Computed values

We ran AM05 on AlGa2InLi4O8 [C2] (remark: doubtful: it includes the strain energy of another functional's geometry) and found that its energy of mixing from Li2GaAlO4 and Li2GaInO4 in the C2221 structure is 7.961 meV/atom.